Compound  Case  Method  Remark  Result
OH-terminated β-Ga<sub>2</sub>O<sub>3</sub>(010) with 5.8 terminal OH/nm² plus 5.8 bridging OH/nm²  reaction O-Ga(NMe2)2* + H2O → O-Ga(NMe2)(OH)* + HNMe2 (co-reactant's ligand exchange; following O-H* + Ga(NMe2)3 → O-Ga(NMe2)2* + HNMe2; the grafted Ga is bonded to one O and one OH of the surface), 1.37 nm² surface cell  HSE06-D3(BJ)//r2SCAN+rVV10  r2SCAN+rVV10 missed its lab check on barriers; a higher saddle may lie on the way; the saddle covers only a later part of the step; the saddle covers only part of the step  activation energy of the reverse reaction starting from the adsorbed products 0.55 eV
clean h-La<sub>2</sub>O<sub>3</sub>(0001) surface  surface O atom (bonded to 3 La, and to Si of the adsorbate; 0.4 Å above the adsorbate-free surface's top heavy atom) beside reacted SiMe3Cl (split into C3H9Si (on O) and Cl (on La)), θ = 0.83 nm⁻²  r2SCAN+rVV10  other products may be lower  distance from O to its nearest bonded La neighbour 2.56 Å; length of the longest oxygen–lanthanum bond 2.59 Å; O–Si bond length to the adsorbate 1.65 Å
SiH2I adsorbed on Si-terminated tetragonal MoSi2(112) precovered with 3.6 (Cp) per nm²  surface cell area 1.65 nm²  rev-vdW-DF2  the layer rearranges into a higher form than its reference, and a lower one may exist; the search may have missed a lower arrangement of the layer  shortest adsorbate-surface Si-Si bond length 2.38 Å; longest Si–H bond in the adsorbed species 1.50 Å; adsorbate Si–I bond length 2.51 Å
reaction CoCp2(g) + CH3CH2OH(g) → Co(s) + 2 CpH(g) + CH3CHO(g)  -  RPBE//rev-vdW-DF2  this method missed its lab check, putting depositions too far uphill  ΔE<sub>el</sub> for the reaction 0.22 eV; free energy of reaction, ΔG<sub>r</sub>, at 200 °C and a partial pressure of 1 bar for each gas -0.68 eV; free energy of reaction, ΔG<sub>r</sub>, at 300 °C and a partial pressure of 1 bar for each gas -0.84 eV; free energy of reaction, ΔG<sub>r</sub>, at 400 °C and a partial pressure of 1 bar for each gas -1.00 eV